r²SCAN+rVV10 run on (10-1)-oriented BaP2 surface (space group #14), outermost layer half a plane of Ba, subsurface Ba and P finished: WF = 3.2 eV